formula; space group; theory; result
Ag2 Ca1 Ge1 S4; I222, #23; r2SCAN; "n (E ∥ a) 2.610; index of refraction for b-polarized light 2.342; n (E ∥ c) 2.553"
La2Cu2O2TeS; P4mm; r2SCAN; "ordinary refractive index 2.779; n (E ∥ c) 2.569"
CdZnS2 (cadmium zinc sulfide); Pmn21, #31; r2SCAN; "n (E ∥ a) 2.316; index of refraction for b-polarized light 2.347; n (E ∥ c) 2.333"
BaSrMgAs2 (barium strontium magnesium arsenide); Cmc21, #36; r2SCAN; "n (E ∥ a) 2.791; index of refraction for b-polarized light 2.773; n (E ∥ c) 2.789"